Computed values

A neutral Se vacancy (site 1 of 2) in Cd5ZnSe2Te4 (P3m1) (48-atom cell, from the pure elements) was studied in PET-MAD-S 1.6 (machine-learned potential), where its E_form equals 3.01 eV.

Within r²SCAN+SOC, neutral rhodium on the aluminum site in Al3CuCoRhHf3 (P-6, no. 174) (27 atoms per supercell, pure elements as reference) (remark: doubtful: it includes the strain energy of another functional's geometry) is found to have an E_form of 0.15 eV.

Within PET-OMat-S (machine-learned potential), a neutral Sb-on-In antisite (next to 4 Sb) in In3Al3PSb5 (P3m1) (36-atom cell, from the pure elements) is found to have an E_form of 1.17 eV.

A neutral rubidium vacancy in ScRbTe2 (P63/mmc, no. 194) (32 atoms per supercell, pure elements as reference) was studied in MACE-MPA-0 (machine-learned potential), where its E_form equals 1.71 eV.

A neutral O interstitial in YbAl2 (Fd-3m) (24-atom cell, Yb-rich) was studied in hybrid DFT (HSE06) (remark: doubtful: it includes the strain energy of another functional's geometry), where its E_form equals -3.44 eV.

The neutral helium interstitial in HfY2P3 (P-3m1, no. 164) (24 atoms per supercell, pure elements as reference) was studied in PET-MAD-S 1.6 (machine-learned potential), where its E_form equals 2.01 eV.

Within revTPSS, a neutral oxygen vacancy in rhombohedral NbKO3 (R3m, no. 160) (35 atoms per supercell, pure elements as reference) (remark: doubtful: it includes the strain energy of another functional's geometry) is found to have an E_form of 4.69 eV.

A neutral niobium vacancy in NbAlO4 (F-43m, no. 216) (24 atoms per supercell, pure elements as reference) was studied in DFT-PBEsol, where its E_form equals 19.54 eV.

Within DFT (r2SCAN), a neutral indium vacancy (12-fold site) in In3MoZr4 (P4/mmm, no. 123) (32 atoms per supercell, pure elements as reference) is found to have an E_form of 1.91 eV.

Within PBEsol+D3, a neutral arsenic vacancy (site 1 of 3) in Al5GaAs4Sb2 (P2, no. 3) (24 atoms per supercell, pure elements as reference) (remark: doubtful: it includes the strain energy of another functional's geometry) is found to have an E_form of 3.65 eV.

The neutral hydrogen interstitial in SnZnO3 (R32, no. 155) (40 atoms per supercell, pure elements as reference) was studied in DFT-PBEsol, where its E_form equals 0.74 eV.

Within r²SCAN+SOC, neutral interstitial zirconium in ordered Hf0.25Zr0.75 (Pmm2, no. 25) (32-atom cell, Zr-rich growth conditions) (remark: doubtful: it includes the strain energy of another functional's geometry) is found to have an E_form of 3.10 eV.

Within DFT (r2SCAN), neutral yttrium on the gold site in Zn5AuY2 (P21/m, no. 11) (32 atoms per supercell, pure elements as reference) is found to have an E_form of 2.84 eV.

A neutral tellurium vacancy (site 2 of 4) in In5ZnTe8 (C2, no. 5) (28 atoms per supercell, pure elements as reference) was studied in DFT-PBEsol, where its E_form equals 0.36 eV.

Within PET-OMat-S (machine-learned potential), a neutral Cr vacancy in CrFe2GaC (P4/mmm) (30-atom cell, from the pure elements) is found to have an E_form of 1.26 eV.

Within SOGGA11, neutral selenium on the silver site in AgY4SeS2 (P2/m, no. 10) (32 atoms per supercell, pure elements as reference) (remark: doubtful: it includes the strain energy of another functional's geometry) is found to have an E_form of -3.92 eV.